We ran DFT (LDA) on distrontium silicate(110) surface (P21/m, no. 11) (7.7 Å thick layer) and found that its ionization energy is 4.0 eV.

When CdCs2GeTe4(100) surface (I-42m, no. 121) (18.0 Å thick layer) is calculated with hybrid DFT (HSE06), the ionization energy is 5.6 eV.